DFT results

SrTiO₃ glass, reaction Sr-O + H2O → Sr-OH + H-O of one molecule with one Sr-O bond, at one 2.76 Å bond picked for a low transition state, with the attacked Sr bonded to 7 O, and the leaving O to 2 Ti and 2 Sr at angles of 93°, 95° and 135° to the bond, in the product by r2SCAN+rVV10 (remark: a learned potential made the glass; other bonds change too; the attacked bond doesn't fully break) => leaving-group distance d(Sr–O_lg) at the attacked Sr 2.76 Å, distance between the attacked Sr and the O of the molecule 2.81 Å, distance between the O of the molecule and the transferred H 1.64 Å, O(leaving)–H(transferred) distance 1.02 Å